DFT results

compound & space group & system & functional & result \\
\hline
NaLiSe & Pnma & As on Se's site & the study of a defect (r2SCAN+rVV10, against HSE06's band edges) & E_form (mid-gap Fermi level, growth conditions favoring the defect) 0.55 eV \\
Hf3O3N2 & Cmcm & Mn on Hf's site & the study of a defect (r2SCAN, against HSE06's band edges) & E_form (mid-gap Fermi level, growth conditions favoring the defect) 2.04 eV \\
Mg₂ZnO₃ & #164 & Co at an interstitial site & the study of a defect (r2SCAN, against HSE06's band edges) & E_form (mid-gap Fermi level, growth conditions favoring the defect) 4.48 eV; interstitial E_f at EF = Eg/2 (elemental chemical potential) 4.48 eV \\
Y3Si6N11 & P4bm & interstitial Fe & the study of a defect (r2SCAN, against HSE06's band edges) & E_form (mid-gap Fermi level, growth conditions favoring the defect) 2.27 eV; interstitial E_f at EF = Eg/2 (elemental chemical potential) 2.27 eV \\